Calculated properties

Sr2NiPoO6 (space group #225)
functional: DFT-HSE06
formation enthalpy: -1.75 eV per atom